Task: estimate the r2SCAN+SOC result for CSi7 [No. 160] (remark: doubtful: it includes the strain energy of another functional's geometry).
Answer: E_f 0.22 eV atom⁻¹

Task: estimate the r²SCAN result for SnGeSi2O8 [No. 150] (P321 order with 100% unlike pairs) (remark: doubtful: it includes the strain energy of another functional's geometry).
Answer: E_f -2.30 eV atom⁻¹

Q: What does GGA-PBE give for one-dimensional long-period superstructure PdCu3 [No. 123]?
A: The E_f is -0.10 eV atom⁻¹.

Task: estimate the r2SCAN+rVV10 result for Mo3ReTe8 [Pmm2].
Answer: E_f -0.19 eV atom⁻¹

Task: estimate the GGA-PBE result for Hf3V6W4As [P63/mmc].
Answer: E_f 0.04 eV atom⁻¹

Task: estimate the GGA-PBEsol result for zirconium(IV) nitride [No. 220].
Answer: E_f -1.44 eV atom⁻¹

Q: What does MACE-MPA-0+D3(BJ) (machine-learned potential) give for Hf3Zr3Ge2O16 [No. 5]?
A: The E_f is -3.25 eV atom⁻¹.

Q: What does PBE+D3(BJ) give for VPtSe4 [No. 12]?
A: The E_f is -0.43 eV atom⁻¹.

Q: What does SevenNet-0 (machine-learned potential) give for TaMoIrCo5 [No. 38]?
A: The E_f is -0.22 eV atom⁻¹.

Task: estimate the r2SCAN+D3(BJ) result for ZnSCl [No. 11].
Answer: E_f -0.85 eV atom⁻¹

Task: estimate the r2SCAN+rVV10 result for VGeSi [No. 22].
Answer: E_f -0.26 eV atom⁻¹

Task: estimate the MACE-MPA-0 (machine-learned potential) result for a two-dimensional crystal of WZrS3Se.
Answer: E_f -1.02 eV atom⁻¹